With r2SCAN (VASP), we obtain for Se_C at the (111) intrinsic stacking fault in carbon [Fd-3m, cubic] (charge q = 0, vs. the same site in the bulk crystal) (remark: not checked against measurements; a lower structure may be missing) an E_seg (hexagonal stacking, 0.3 Å from the fault midplane) of -0.717 eV, an E_seg (hexagonal stacking, 1.8 Å from the fault midplane) of -0.419 eV, a segregation energy in a cubic-stacked layer 2.3 Å from the fault centre of -0.451 eV, a segregation energy in a cubic-stacked layer 3.9 Å from the fault centre of 0.243 eV and a segregation energy in a cubic-stacked layer 10.1 Å from the fault centre of 0.002 eV.
With PBE0-D3(BJ)//ωB97X-D3(BJ), we obtain for the gas-phase ion-pair formation e⁻ + Si(NMe2)3(OiPr) → Si(NMe2)2(OiPr)⁻ + NMe2⁺ (rearranged) + e⁻ (remark: not checked against measurements) a thermochemical threshold at 0 K of 8.91 eV.
With HSE06 on r2SCAN geometries, we obtain for an O atom (bonded to 2 In and 2 Zn; 2.81 Å from the defect) at interstitial H (charge +1; as a hydroxyl; nearest metals Ga at 2.4 Å, Zn at 2.4 Å, Zn at 2.7 Å, In at 3.0 Å and In at 3.2 Å) in amorphous In-Ga-Zn oxide (In:Ga:Zn = 3:1:1) (remark: such values missed their lab check; a learned potential made the glass) an electric quadrupole coupling constant C_Q of the O-17 nucleus of 2.13 MHz.
With DFT (r2SCAN), we obtain for F trapped at a vacancy of B in NbB2 [P6/mmm] (F next to 1 B) (remark: the real crystal is probably full of vacancies, unlike this ideal one) a net Bader charge of fluorine of -0.96 e and a fluorine atomic volume V from Bader partitioning of 8.1 Å3.
With PBEsol molecular dynamics, we obtain for one impact of a neutral 5 eV O atom on surface-fluorinated monoclinic HfO2(-111) (F areal density 18.3 nm⁻²) (perpendicular incidence, path 1.14 Å from F lying 1.0 Å above the top and 1.30 Å from Hf lying 0.5 Å below the top, slab temperature 0 K) (remark: not checked against measurements; one trajectory, not a mean) a relaxed depth of the retained O under the host's uppermost atom, negative when above of -1.0 Å, a number of unrestored bonds in the slab between the remaining atoms, after relaxing of 2 and a number of bonds created between the surviving slab atoms after relaxation of 0.00.
With PBEsol on HSE06 geometries, we obtain for an oxygen dopant on an arsenic site neighboring a silicon dopant on a gallium site in zinc-blende gallium monoarsenide [F-43m, cubic] (charge -1, spin 1/2, about Cs symmetry, nucleus: Ga with 3 As at 2.53 to 2.69 Å and 1 Ga at 2.84 Å, with the most spin, mean of 2 alike) (remark: this charge is never the stable one; not a gapped ground state in this method) an integrated spin magnetization in the atom's Voronoi volume of 0.131 electrons.
Calculations on AlH2Br adsorbed on Al-terminated D023-ZrAl3(110) with detailed balance with unit sticking on optB88-vdW//rev-vdW-DF2 (remark: the same calculation in rev-vdW-DF2 missed its lab check on binding energies) yield a log10 of the thermal desorption rate constant k_des in s⁻¹ at 200 °C of -5.0, a log10 of the thermal desorption rate constant k_des in s⁻¹ at 300 °C of -1.2 and a log10 of the thermal desorption rate constant k_des in s⁻¹ at 400 °C of 1.5.
With LAK on r2SCAN geometries, we obtain for an O atom (bonded to 3 In and 1 Zn; 2.36 Å from the defect) at an O vacancy (charge +2; the missing O was bonded to 2 In and 1 Zn; nearest metals In at 2.4 Å, In at 2.4 Å, Zn at 2.7 Å, Zn at 3.0 Å and Zn at 3.4 Å) in a-In-Zn-O (cation ratio In:Zn = 1:3) (remark: such values missed their lab check; a learned potential made the glass) an electric quadrupole coupling constant C_Q of the O-17 nucleus of 3.52 MHz.
With LAK on r2SCAN geometries, we obtain for an O atom (bonded to 4 Zn; 3.04 Å from the defect) at interstitial H (charge -1; as a hydroxyl; nearest metals Zn at 2.5 Å, Zn at 2.6 Å, Zn at 2.7 Å, Zn at 2.8 Å and Zn at 2.9 Å) in amorphous In-Zn oxide (In:Zn = 1:2) (remark: such values missed their lab check; a learned potential made the glass; it may ionize in a larger cell; metals trap two of the electrons, and in HSE06 such forms are almost never as stable as charge +1; includes a lasting rearrangement of the glass) an electric quadrupole coupling constant C_Q of the O-17 nucleus of 2.78 MHz.
With DFT (r2SCAN), we obtain for an O atom (bonded to 1 Ga and 3 Zn; 2.75 Å from the defect) at an O vacancy holding two H (charge +2; as one H on metal and a hydroxyl; the missing O was bonded to 2 In and 1 Ga; nearest metals Ga at 1.8 Å, In at 2.3 Å, In at 2.4 Å, Zn at 3.4 Å and Zn at 3.7 Å) in amorphous multicomponent oxide with In, Ga and Zn cations in a mole ratio of 5:1:6 (remark: such values missed their lab check; a learned potential made the glass) an electric quadrupole coupling constant C_Q of the O-17 nucleus of 1.91 MHz and an EFG asymmetry parameter η of 0.57.
With DFT (LDA), we obtain for Sr- and Mo-codoped o-ZrO2 (Pca2₁), Sr at 3.12% and Mo at 3.12% of the cation sublattice (zero stress, single Zr30SrMoO64 SQS, homogeneous polarization switching via Pbcm, O ions crossing the cation planes) (remark: the same calculation in r2SCAN+rVV10 missed its lab check; real films switch at far lower fields) an Ec (intrinsic, max. path slope, forward) of 14.5 MV/cm and an intrinsic coercive field from the maximum slope of the switching path, backward of 15.9 MV/cm.
Calculations on an O atom (bonded to H and P; one of 2 alike) of intact adsorbed BuPO3H2 on clean Mo(110) surface (surface coverage 0.65 nm⁻²) with r2SCAN ΔSCF on r2SCAN+rVV10 geometries (remark: not checked against measurements) yield a core-level O 1s binding-energy shift (relative to O bonded to H and P in gaseous BuPO3H2, after adding the adsorbate-free surface's work function) of -1.58 eV, an initial-state part of the O 1s shift (relative to O bonded to H and P in gaseous BuPO3H2, after adding the adsorbate-free surface's work function) of 1.29 eV and a final-state (screening) part of the O 1s shift (relative to O bonded to H and P in gaseous BuPO3H2, after adding the adsorbate-free surface's work function) of -2.87 eV.
With r2SCAN ΔSCF on r2SCAN+rVV10 geometries, we obtain for a C atom (in C9H17N2O3Zr; bonded to H, O and 2 C; one of 2 alike) of the adsorbed product of the step O-Zr(C5H5)(NMe2)2* + O3 → O-Zr(NMe2)2(C5H5O3)* (earlier: ZrCp(NMe2)3 binds at O-H and loses NMe2 as HNMe2) on silanol-terminated SiO2 (α-cristobalite, (101) face) with 4.9 single ≡Si–OH sites per nm² (surface coverage 0.61 nm⁻²) (remark: not checked against measurements; the product may have lower forms) a C 1s XPS binding-energy shift vs. the C with H, 2 C and Zr neighbors in gas-phase CpZr(NMe2)3 of 2.57 eV, an initial-state part of the C 1s shift (relative to C bonded to H, 2 C and Zr in gaseous ZrCp(NMe2)3) of 2.86 eV and a final-state (screening) part of the C 1s shift (relative to C bonded to H, 2 C and Zr in gaseous ZrCp(NMe2)3) of -0.29 eV.
Calculations on an ordered monolayer of the thiol C11H24OS (R-SH → RS* + ½ H2, R = 11-hydroxyundecyl) on bare Au(111) surface (molecular coverage 5.49 nm⁻², 2 per periodic cell) with r2SCAN+rVV10 on rev-vdW-DF2 geometries (remark: not checked against measurements; without the metal adatoms that real thiolates bind; without the herringbone reconstruction) yield a reaction energy per molecule relative to the uncoated surface and gas-phase molecules (negative = favorable) of -1.51 eV.
Calculations on wurtzite ZnO with 8.33% Cd on the cation sublattice (biaxially strained (+1%) (0001) film, single Zn44Cd4O48 SQS, coherent polarization reversal through the layered hexagonal phase) with HSE06 on r2SCAN+rVV10 geometries yield a calculated energy gap (at the transition state) of 2.62 eV.
With DFT-PBEsol, we obtain for a titanium dopant on a zirconium site in rock-salt zirconium(III) nitride (remark: not checked against measurements) an isotropic elastic dipole (positive for lattice expansion) of -7.3 eV.